Calculated properties

1. Al2InPAs2 (#119): revTPSS hole mass (harmonic mean over directions) 0.228 m_e
2. PtZrS4 (#74): DFT-PBE hole mass (harmonic mean over directions) 0.742 m_e, shear modulus (Hill average) 21.17 GPa, Young's modulus (Hill average) 53.26 GPa, highest zone-centre vibration of the computed cell 321.4 cm⁻¹